Computed values

* Ti3WCo2 in P4/mmm, neutral Ti vacancy (14-fold site), 24-atom cell: HSE06 hybrid DFT density of states within about 0.4 eV of the Fermi level 0.678 states/eV per atom
* Mo2 S3 Se5 V2 in Pm, Ta_V (site 2 of 2), site fraction 1/4: HSE06+D3(BJ) density of states within about 0.4 eV of the Fermi level 0.337 states/eV per atom
* SrMgAu5 in I-4m2, Cd substituting for Mg, 1 in 4: r2SCAN meta-GGA density of states within about 0.4 eV of the Fermi level 0.315 states/eV per atom
* Ca2 Co1 Pt3 Si4 in P-4m2: HSE06 hybrid DFT (remark: doubtful: the cells may be in different spin or electronic states, so their differences needn't come from the stated change) density of states within about 0.4 eV of the Fermi level 0.332 states/eV per atom, spin polarisation near the Fermi level 1.47 %, largest spin moment on one atom 1.329 μB
* Ag2 Au3 Mg2 Pd5 in C2/m: r2SCAN meta-GGA density of states within about 0.4 eV of the Fermi level 0.344 states/eV per atom, energy of mixing from Mg2Pd5Au5 and Mg2Pd5Ag5 in the C2/m structure -16.55 meV/atom
* TaNbC2 in P-1, neutral Nb vacancy (site 1 of 2), 32-atom cell: HSE06 hybrid DFT density of states within about 0.4 eV of the Fermi level 0.253 states/eV per atom
* Al1 Mn1 in Pm-3m, W_Al, 6.25% W substitution: r2SCAN meta-GGA density of states within about 0.4 eV of the Fermi level 0.530 states/eV per atom, spin polarisation near the Fermi level -31.86 %, net spin moment of the cell 51.64 μB, largest spin moment on one atom 3.405 μB
* Ba1 K2 O9 Ta3 in P-3m1, Zr_Ta (site 2 of 2), site fraction 1/6: DFT (PBEsol) density of states within about 0.4 eV of the Fermi level 0.117 states/eV per atom
* In1 N1 Ti4 in P21/m, Pb_In, site fraction 1/4: HSE06 hybrid DFT density of states within about 0.4 eV of the Fermi level 0.570 states/eV per atom
* Ag2 Sb1 Sn1 in P21/m, neutral H_i, 32 atoms per supercell: HSE06 hybrid DFT density of states within about 0.4 eV of the Fermi level 0.308 states/eV per atom
* Ca2Pd4Ga3Si in P-4m2, Pt substituting for Pd (site 1 of 3), 25% Pt: SCAN density of states within about 0.4 eV of the Fermi level 0.461 states/eV per atom
* Ca3 La1 O12 Ti4 in Pm: DFT (PBEsol) density of states within about 0.4 eV of the Fermi level 0.206 states/eV per atom